formula  system  theory  remark  result
MoS$_2$ (2H polytype, P63/mmc) containing 3.7×10²⁰ P atoms per cm³ on 1% of its S lattice sites  bulk layered crystal, periodic array of neutral dopants, at the undoped r2SCAN+rVV10 lattice, no spin-orbit coupling  TASK on r2SCAN+rVV10 geometries  the same calculation in HSE06 missed its lab check; the band edge that is followed isn't the host's outermost in this method  calculated hole-induced band gap change in the pristine host (jellium model, equal carrier density) 0.003 eV
P-4m2 Si$_3$Ge with 7.5×10²⁰ Al atoms/cm³ occupying 6.25% of the Ge positions  ordered alloy, periodic array of neutral dopants, at the undoped r2SCAN lattice, no spin-orbit coupling  TASK on r2SCAN geometries  the same calculation in HSE06 missed its lab check  calculated hole-induced band gap change in the pristine host (jellium model, equal carrier density) 0.017 eV; optical effective mass m*$_{opt}$ of the dopant-free host with as many holes and a uniform neutralizing background 0.316 m_0; bare plasma energy of the undoped host with the same number of holes in jellium 1.81 eV
Sn-doped GaN (P63mc, 6.25% of Ga sites substituted, 2.7×10²¹ cm⁻³)  periodic array of neutral dopants, at the undoped r2SCAN lattice, no spin-orbit coupling  LAK on r2SCAN geometries  the same calculation in HSE06 missed its lab check  calculated energy gap change of the dopant-free host with an equal number of excess electrons in a homogeneous neutralizing background -0.051 eV; increase in the absorption threshold energy on adding the same number of electrons to the undoped host in jellium 2.135 eV; optical mass m$_{opt}$ with the donors replaced by host atoms and jellium at the same free-electron count 0.625 m_0; unscreened plasma energy ħω_p of the undoped host at the same electron density in jellium 2.46 eV
Zr-doped InGaZnO$_4$ (R3m, 11.1% of Ga sites substituted, 1.4×10²¹ cm⁻³)  crystal with Ga and Zn in separate layers, periodic array of neutral dopants, at the undoped r2SCAN lattice, no spin-orbit coupling  r2SCAN  the same calculation in HSE06 missed its lab check  calculated energy gap change of the dopant-free host with an equal number of excess electrons in a homogeneous neutralizing background -0.002 eV; increase in the absorption threshold energy on adding the same number of electrons to the undoped host in jellium 1.355 eV; optical mass m$_{opt}$ with the donors replaced by host atoms and jellium at the same free-electron count 0.465 m_0; unscreened plasma energy ħω_p of the undoped host at the same electron density in jellium 2.01 eV
In2O3 (Ia-3) with W on 3.12% of the In sites (9.5×10²⁰ cm⁻³)  periodic array of neutral dopants, site beside 6 O, at the undoped r2SCAN lattice, site symmetry 2, no spin-orbit coupling  TASK on r2SCAN geometries  the same calculation in HSE06 missed its lab check; another form is close in energy, and other methods may prefer it  calculated energy gap change of the dopant-free host with an equal number of excess electrons in a homogeneous neutralizing background -0.053 eV; increase in the absorption threshold energy on adding the same number of electrons to the undoped host in jellium 1.084 eV; optical mass m$_{opt}$ with the donors replaced by host atoms and jellium at the same free-electron count 0.395 m_0; unscreened plasma energy ħω_p of the undoped host at the same electron density in jellium 1.83 eV
Ge (Fd-3m) with Te on 1.56% of the Ge sites (6.8×10²⁰ cm⁻³)  periodic array of neutral dopants, at the undoped r2SCAN lattice, no spin-orbit coupling, conduction band edge taken at L  TASK on r2SCAN geometries  the same calculation in HSE06 missed its lab check; the band edge that is followed isn't the host's outermost in this method  calculated energy gap change of the dopant-free host with an equal number of excess electrons in a homogeneous neutralizing background -0.024 eV
Si-doped GaN (P63mc, 2.78% of Ga sites substituted, 1.2×10²¹ cm⁻³)  periodic array of neutral dopants, at the undoped r2SCAN lattice, no spin-orbit coupling  TASK on r2SCAN geometries  the same calculation in HSE06 missed its lab check  calculated energy gap change of the dopant-free host with an equal number of excess electrons in a homogeneous neutralizing background -0.045 eV; increase in the absorption threshold energy on adding the same number of electrons to the undoped host in jellium 1.480 eV; optical mass m$_{opt}$ with the donors replaced by host atoms and jellium at the same free-electron count 0.444 m_0; unscreened plasma energy ħω_p of the undoped host at the same electron density in jellium 1.95 eV
F-43m 3C-SiC with Sb impurities filling 3.7% of the Si sites (N_Sb = 1.8×10²¹ cm⁻³)  periodic array of neutral dopants, at the undoped r2SCAN lattice, no spin-orbit coupling  TASK on r2SCAN geometries  the same calculation in HSE06 missed its lab check  calculated energy gap change of the dopant-free host with an equal number of excess electrons in a homogeneous neutralizing background -0.053 eV; optical mass m$_{opt}$ with the donors replaced by host atoms and jellium at the same free-electron count 0.354 m_0; unscreened plasma energy ħω_p of the undoped host at the same electron density in jellium 2.64 eV
aluminum-doped germanium (Fd-3m) with a substitutional dopant concentration of 2.0×10²⁰ cm⁻³ (0.463 at.%)  periodic array of neutral dopants, at the undoped r2SCAN lattice, no spin-orbit coupling, conduction band edge taken at L  LAK on r2SCAN geometries  the same calculation in HSE06 missed its lab check  calculated hole-induced band gap change in the pristine host (jellium model, equal carrier density) 0.001 eV; optical bandgap increase of the undoped host with as many holes in a homogeneous neutralizing background 0.282 eV; optical effective mass m*$_{opt}$ of the dopant-free host with as many holes and a uniform neutralizing background 0.268 m_0; bare plasma energy of the undoped host with the same number of holes in jellium 1.02 eV
P6₃mc phase of ZnO with 1.39% of its oxygen atoms replaced by fluorine (5.9×10²⁰ cm⁻³)  periodic array of neutral dopants, at the undoped r2SCAN lattice, no spin-orbit coupling  TASK on r2SCAN geometries  the same calculation in HSE06 missed its lab check  calculated energy gap change of the dopant-free host with an equal number of excess electrons in a homogeneous neutralizing background -0.029 eV; increase in the absorption threshold energy on adding the same number of electrons to the undoped host in jellium 0.857 eV; optical mass m$_{opt}$ with the donors replaced by host atoms and jellium at the same free-electron count 0.397 m_0; unscreened plasma energy ħω_p of the undoped host at the same electron density in jellium 1.43 eV
Si3Ge (P-4m2) with B on 6.25% of the Ge sites (7.5×10²⁰ cm⁻³)  ordered alloy, periodic array of neutral dopants, at the undoped r2SCAN lattice, no spin-orbit coupling  TASK on r2SCAN geometries  the same calculation in HSE06 missed its lab check  calculated hole-induced band gap change in the pristine host (jellium model, equal carrier density) 0.017 eV; optical effective mass m*$_{opt}$ of the dopant-free host with as many holes and a uniform neutralizing background 0.316 m_0; bare plasma energy of the undoped host with the same number of holes in jellium 1.81 eV
P-4m2 Si$_3$Ge with 2.5×10²⁰ As atoms/cm³ occupying 2.08% of the Ge positions  ordered alloy, periodic array of neutral dopants, at the undoped r2SCAN lattice, no spin-orbit coupling  r2SCAN  the same calculation in HSE06 missed its lab check  calculated energy gap change of the dopant-free host with an equal number of excess electrons in a homogeneous neutralizing background 0.000 eV
InAs (F-43m) with Cd on 3.12% of the In sites (5.6×10²⁰ cm⁻³)  periodic array of neutral dopants, at the undoped r2SCAN+rVV10 lattice, no spin-orbit coupling  LAK on r2SCAN geometries  the same calculation in HSE06 missed its lab check  calculated hole-induced band gap change in the pristine host (jellium model, equal carrier density) 0.005 eV; optical bandgap increase of the undoped host with as many holes in a homogeneous neutralizing background 0.357 eV; optical effective mass m*$_{opt}$ of the dopant-free host with as many holes and a uniform neutralizing background 0.492 m_0; bare plasma energy of the undoped host with the same number of holes in jellium 1.25 eV
InAs (F-43m) with Zn on 6.25% of the In sites (1.1×10²¹ cm⁻³)  periodic array of neutral dopants, at the undoped r2SCAN+rVV10 lattice, no spin-orbit coupling  TASK on r2SCAN geometries  the same calculation in HSE06 missed its lab check  calculated hole-induced band gap change in the pristine host (jellium model, equal carrier density) 0.024 eV; optical bandgap increase of the undoped host with as many holes in a homogeneous neutralizing background 0.596 eV; optical effective mass m*$_{opt}$ of the dopant-free host with as many holes and a uniform neutralizing background 0.490 m_0; bare plasma energy of the undoped host with the same number of holes in jellium 1.77 eV
Lu-doped ZnO (P63mc, 6.25% of Zn sites substituted, 2.6×10²¹ cm⁻³)  periodic array of neutral dopants, at the undoped r2SCAN lattice, no spin-orbit coupling  r2SCAN  the same calculation in HSE06 missed its lab check  calculated energy gap change of the dopant-free host with an equal number of excess electrons in a homogeneous neutralizing background -0.057 eV; increase in the absorption threshold energy on adding the same number of electrons to the undoped host in jellium 1.958 eV; optical mass m$_{opt}$ with the donors replaced by host atoms and jellium at the same free-electron count 0.583 m_0; unscreened plasma energy ħω_p of the undoped host at the same electron density in jellium 2.50 eV
F-43m 3C-SiC with Al impurities filling 6.25% of the Si sites (N_Al = 3.0×10²¹ cm⁻³)  periodic array of neutral dopants, at the undoped r2SCAN lattice, no spin-orbit coupling  HSE06 on r2SCAN geometries  this method missed its lab check  calculated hole-induced band gap change in the pristine host (jellium model, equal carrier density) -0.011 eV; optical effective mass m*$_{opt}$ of the dopant-free host with as many holes and a uniform neutralizing background 0.692 m_0; bare plasma energy of the undoped host with the same number of holes in jellium 2.46 eV
F-43m SiGe host with gallium incorporated at 0.926% of the germanium lattice positions (2.2×10²⁰ cm⁻³)  ordered alloy, periodic array of neutral dopants, at the undoped r2SCAN lattice, no spin-orbit coupling  LAK on r2SCAN geometries  the same calculation in HSE06 missed its lab check  calculated hole-induced band gap change in the pristine host (jellium model, equal carrier density) 0.004 eV; optical effective mass m*$_{opt}$ of the dopant-free host with as many holes and a uniform neutralizing background 0.305 m_0; bare plasma energy of the undoped host with the same number of holes in jellium 0.991 eV
MoSe$_2$ (2H polytype, P63/mmc) containing 3.2×10²⁰ V atoms per cm³ on 2% of its Mo lattice sites  bulk layered crystal, periodic array of neutral dopants, at the undoped r2SCAN+rVV10 lattice, no spin-orbit coupling  r2SCAN on r2SCAN+rVV10 geometries  the same calculation in HSE06 missed its lab check  calculated hole-induced band gap change in the pristine host (jellium model, equal carrier density) 0.004 eV; optical effective mass m*$_{opt}$ of the dopant-free host with as many holes and a uniform neutralizing background 0.963 m_0; bare plasma energy of the undoped host with the same number of holes in jellium 0.680 eV
WSe$_2$ (2H polytype, P63/mmc) containing 3.2×10²⁰ As atoms per cm³ on 1% of its Se lattice sites  bulk layered crystal, periodic array of neutral dopants, at the undoped r2SCAN+rVV10 lattice, no spin-orbit coupling  TASK on r2SCAN+rVV10 geometries  the same calculation in HSE06 missed its lab check  calculated hole-induced band gap change in the pristine host (jellium model, equal carrier density) 0.002 eV
InAs (F-43m) with C on 1.56% of the As sites (2.8×10²⁰ cm⁻³)  periodic array of neutral dopants, at the undoped r2SCAN+rVV10 lattice, no spin-orbit coupling  r2SCAN  the same calculation in HSE06 missed its lab check  calculated hole-induced band gap change in the pristine host (jellium model, equal carrier density) 0.005 eV; optical bandgap increase of the undoped host with as many holes in a homogeneous neutralizing background 0.252 eV; optical effective mass m*$_{opt}$ of the dopant-free host with as many holes and a uniform neutralizing background 0.470 m_0; bare plasma energy of the undoped host with the same number of holes in jellium 0.903 eV
O-site-doped In$_2$O$_3$ (Ia-3) with [H]/([H] + [O]) = 2.08% (9.5×10²⁰ cm⁻³)  periodic array of neutral dopants, at the undoped r2SCAN lattice, no spin-orbit coupling  HSE06 on r2SCAN geometries  this method missed its lab check  calculated energy gap change of the dopant-free host with an equal number of excess electrons in a homogeneous neutralizing background -0.108 eV; increase in the absorption threshold energy on adding the same number of electrons to the undoped host in jellium 1.134 eV; optical mass m$_{opt}$ with the donors replaced by host atoms and jellium at the same free-electron count 0.368 m_0; unscreened plasma energy ħω_p of the undoped host at the same electron density in jellium 1.89 eV
F-43m InP host with beryllium incorporated at 3.7% of the indium lattice positions (7.3×10²⁰ cm⁻³)  periodic array of neutral dopants, at the undoped r2SCAN+rVV10 lattice, no spin-orbit coupling  r2SCAN  the same calculation in HSE06 missed its lab check  calculated hole-induced band gap change in the pristine host (jellium model, equal carrier density) 0.014 eV; optical bandgap increase of the undoped host with as many holes in a homogeneous neutralizing background 0.373 eV; optical effective mass m*$_{opt}$ of the dopant-free host with as many holes and a uniform neutralizing background 0.520 m_0; bare plasma energy of the undoped host with the same number of holes in jellium 1.39 eV
Si-doped InAs (F-43m, 6.25% of As sites substituted, 1.1×10²¹ cm⁻³)  periodic array of neutral dopants, at the undoped r2SCAN+rVV10 lattice, no spin-orbit coupling  HSE06 on r2SCAN geometries  this method missed its lab check  calculated hole-induced band gap change in the pristine host (jellium model, equal carrier density) -0.011 eV; optical bandgap increase of the undoped host with as many holes in a homogeneous neutralizing background 0.585 eV; optical effective mass m*$_{opt}$ of the dopant-free host with as many holes and a uniform neutralizing background 0.478 m_0; bare plasma energy of the undoped host with the same number of holes in jellium 1.79 eV
β-Ga2O3 (C2/m) with Sn on 8.33% of the Ga sites (3.2×10²¹ cm⁻³)  periodic array of neutral dopants, site beside 6 O, at the undoped r2SCAN lattice, site symmetry m, no spin-orbit coupling  HSE06 on r2SCAN geometries  this method missed its lab check  calculated energy gap change of the dopant-free host with an equal number of excess electrons in a homogeneous neutralizing background -0.297 eV; increase in the absorption threshold energy on adding the same number of electrons to the undoped host in jellium 1.768 eV; optical mass m$_{opt}$ with the donors replaced by host atoms and jellium at the same free-electron count 0.539 m_0; unscreened plasma energy ħω_p of the undoped host at the same electron density in jellium 2.85 eV